{"compound": "gaseous trimethyl(trimethylphosphine)gold (AuMe3(PMe3))", "system": "Au atom (bonded to 3 C and P), isolated gas-phase molecule", "method": "PBEsol ΔSCF on r²SCAN+rVV10 geometries", "remark": "its lab check passed, but lacked some of these elements; its calibration, in a metal, may not carry over; less sure for a transition metal in a compound", "Au 4f7/2 BE (vs. E_vac, one-point calibration to experiment) [eV]": 90.83}